First-principles data

Q: What does r²SCAN give for a Ga atom (bonded to 4 O; 3.53 Å from the defect) at an O vacancy holding one H (charge -1; as H on metal; the missing O was bonded to 1 In and 2 Ga; nearest metals Ga at 1.8 Å, Ga at 2.0 Å, In at 2.5 Å, Zn at 3.3 Å and Ga at 3.4 Å) in amorphous In-Ga-Zn oxide (In:Ga:Zn = 1:4:1) (remark: not checked against measurements; a learned potential made the glass; it may ionize in a larger cell; metals trap two of the electrons, and in HSE06 such forms are almost never as stable as charge +1; without the cell's charged background, about 0.2 eV higher per unit of positive charge; with the core hole its sign may differ)?
A: The initial-state Ga 1s binding-energy shift (relative to its element's mean in the defect-free film) is -0.13 eV and the initial-state Ga 1s binding-energy shift (relative to the same atom without the defect) is -0.08 eV.

Q: What does r²SCAN give for a Ga atom (bonded to 5 O; 3.61 Å from the defect) at an O vacancy (charge 0; the missing O was bonded to 3 Ga; nearest metals Ga at 1.5 Å, Ga at 1.6 Å, Ga at 2.6 Å, In at 3.1 Å and Ga at 3.4 Å) in amorphous indium-gallium oxide (1:2 In:Ga) (remark: not checked against measurements; a learned potential made the glass; with the core hole its sign may differ)?
A: The initial-state Ga 1s binding-energy shift (relative to its element's mean in the defect-free film) is 0.13 eV and the initial-state Ga 1s binding-energy shift (relative to the same atom without the defect) is -0.13 eV.

Task: estimate the r²SCAN result for a Ga atom (bonded to 5 O; 2.59 Å from the defect) at an O vacancy (charge +2; the missing O was bonded to 3 Ga; nearest metals Ga at 2.6 Å, Ga at 2.7 Å, Ga at 2.8 Å, Ga at 3.0 Å and Ga at 3.4 Å) in amorphous Ga-Zn oxide (Ga:Zn = 5:1) (remark: not checked against measurements; a learned potential made the glass; without the cell's charged background, about 0.2 eV higher per unit of positive charge; with the core hole its sign may differ).
Answer: initial-state Ga 1s binding-energy shift (relative to its element's mean in the defect-free film) 0.55 eV and initial-state Ga 1s binding-energy shift (relative to the same atom without the defect) 0.23 eV

Task: estimate the r²SCAN result for a Ga atom (bonded to 4 O; to 5 O without the defect; 2.40 Å from the defect) at an O vacancy (charge 0; the missing O was bonded to 3 Ga; nearest metals Ga at 1.6 Å, Ga at 1.7 Å, Ga at 2.4 Å, Zn at 3.0 Å and Zn at 3.4 Å) in amorphous gallium-zinc oxide (1:1 Ga:Zn) (remark: not checked against measurements; a learned potential made the glass; with the core hole its sign may differ).
Answer: initial-state Ga 1s binding-energy shift (relative to its element's mean in the defect-free film) 0.63 eV and initial-state Ga 1s binding-energy shift (relative to the same atom without the defect) 0.48 eV

Task: estimate the r²SCAN result for a Ga atom (bonded to 5 O; 3.69 Å from the defect) at an O vacancy (charge +2; the missing O was bonded to 3 Ga; nearest metals Ga at 1.8 Å, Ga at 1.9 Å, Ga at 3.3 Å, Ga at 3.5 Å and Ga at 3.6 Å) in amorphous indium-gallium oxide (1:5 In:Ga) (remark: not checked against measurements; a learned potential made the glass; includes a lasting rearrangement of the glass; without the cell's charged background, about 0.2 eV higher per unit of positive charge; with the core hole its sign may differ).
Answer: initial-state Ga 1s binding-energy shift (relative to its element's mean in the defect-free film) 0.21 eV and initial-state Ga 1s binding-energy shift (relative to the same atom without the defect) -0.03 eV

Q: What does r²SCAN give for a Ga atom (neighbours O at 1.89, 1.91, 1.92, 1.99 and 2.10 Å; nearest metal Zn at 2.73 Å; 3.94 Å from the defect) at an O vacancy (charge +2; the missing O was bonded to 2 Ga and 1 Zn; nearest metals Ga at 1.9 Å, Ga at 2.0 Å, Zn at 2.0 Å, Zn at 3.2 Å and Ga at 3.3 Å) in amorphous gallium-zinc oxide (2:1 Ga:Zn) (remark: not checked against measurements; a learned potential made the glass; includes a lasting rearrangement of the glass; without the cell's charged background, about 0.2 eV higher per unit of positive charge; with the core hole its sign may differ)?
A: The initial-state Ga 1s binding-energy shift (relative to its element's mean in the defect-free film) is 0.24 eV and the initial-state Ga 1s binding-energy shift (relative to the same atom without the defect) is 0.34 eV.